First-principles data

orthorhombic HfO$_2$ in Pca2$_1$, No. 29, $\mathrm{Ta_{Hf}}$-$\mathrm{Sr_{Hf}}$ associate, charge 0, spin 1/2, about C1 symmetry, nucleus: Ta with 7 O at 1.85 to 2.27 Å, part of the defect, 3.71 Å from the atom with the most spin | DD-PBE0 on HSE06 geometries (remark: transition-metal guests' couplings missed their lab check; this charge is never the stable one; the electron may be partly the host's own; the isotropic part lacks core polarization) | tantalum-181 axial hyperfine constant (A∥ − a)/2 0.12 MHz